Calculated properties

According to r2SCAN+rVV10, Cu2AgP2 [P21/c] has a density of 6.56 g/cm³, an energy above competing phases of 91 meV/atom, a cohesive energy of 3.73 eV/atom and a states at Fermi level of 0.25 per eV per atom.
At the r2SCAN+rVV10 level, ZrSeS [P21/m] shows a bulk modulus of 34 GPa.
According to r2SCAN+rVV10, the (21-30) GaSnSb surface [P63mc] has a surface energy of 0.70 J/m2.
According to r²SCAN, the (10-10) V9GaSn2 surface [P-3c1] has a work function of 4.15 eV.